First-principles data

HfAgAu [P4/mmm]
functional: DFT-r2SCAN
field gradient Vzz (Ag): -1.19 ×10²¹ V/m²
field gradient Vzz (Au): -2.83 ×10²¹ V/m²
field gradient's asymmetry (Au): 0.00
quadrupole coupling size (Au): 37.5 MHz
highest NQR line (Au): 18.7 MHz

C12H6KN4O2S [P21/m]
functional: r2SCAN+rVV10
magnetic moment: 0.00 μB per atom

CdIn4As4Se [R3m], holes
functional: r2SCAN+SOC
remark: The undoped crystal's own electrons and holes change the coefficient by 10 μV/K or more up to 10¹⁸ per cm³ at 300 K, up to 10¹⁹ at 600 K and up to 10²⁰ at 900 K, and the second set's often at heavier doping and lower temperature too. Those values, of which some even have their sign reversed, hang on the gap, and on giving electrons and holes the same relaxation time. r2SCAN usually makes a gap too narrow. HSE06 gives these bands a gap of 0.35 eV
highest power factor over relaxation time (900 K): 28 ×10¹⁰ W/(m K² s)

Mg2ScI6 [P-1]
functional: r2SCAN+rVV10
theoretical least direct gap: 0.45 eV

Sc0.6Al0.4O1.5 gate dielectric on AlGaAs2
functional: DFT-r2SCAN
remark: a learned potential made the glass; this method failed its lab check
insulator density: 3.443 g/cm³
insulator's optical permittivity: 3.622

GeSi2O6 [C2/c], T = 300 K
functional: DFT-r2SCAN
frequency below which heat is carried (50%): 85 cm-1
frequency below which heat is carried (90%): 279 cm-1

CrH2Br6 [C2/c]
functional: r2SCAN+U+rVV10
electron effective mass: 26.00 electron masses

Cu2GeS3(010) on top of Ba3P4(100)
functional: r2SCAN+rVV10
work of separation: 0.79 J/m²
interface dipole: 2.27 eV

Ag2HgGeO4 [Fmm2], holes
functional: HSE06+SOC
Seebeck coefficient at 600 K (doping 1e+18 per cm³): 738 μV/K
Seebeck coefficient at 600 K (doping 1e+19 per cm³): 580 μV/K
Seebeck coefficient at 600 K (doping 1e+20 per cm³): 383 μV/K
Seebeck coefficient at 600 K (doping 1e+21 per cm³): 194 μV/K

PtAl(111) on top of Mg2Ge(111)
functional: r2SCAN+rVV10 with HSE06 band edges
remark: this method failed a lab check: a barrier's change between two metals on one substrate
electron barrier: 0.44 eV
hole barrier: -0.02 eV

Co5Pt6Cu [Cmmm]
functional: DFT-r2SCAN
field gradient's asymmetry (Cu): 0.10

Al4SiC4 [P6_3mc]
functional: HSE06+SOC
undoped conductivity over relaxation time (900 K): 9.7e-05 ×10¹⁸ per Ω m s

CuNiSe2 [Pc]
functional: DFT-r2SCAN
Curie Weiss temperature: 58 K

Na2UF8 [I4/mmm]
functional: GW (G0W0@r2SCAN)
theoretical least direct gap: 6.26 eV
quasiparticle weight at valence top: 0.73
quasiparticle weight at conduction bottom: 0.72
theoretical band gap with spin-orbit coupling: 6.08 eV
theoretical least direct gap with spin-orbit coupling: 6.13 eV

Mg8PtZn2 [C2/m]
functional: DFT-r2SCAN
field gradient Vzz (Pt): -6.98 ×10²¹ V/m²
field gradient's asymmetry (Pt): 0.68

Y2ZrIr3 [P6_3/mmc], iridium-193 Mössbauer spectra
functional: DFT-r2SCAN
quadrupole splitting (Ir): 4.15 mm/s
field gradient Vzz (Ir): 26.9 ×10²¹ V/m²
field gradient's asymmetry (Ir): 0.08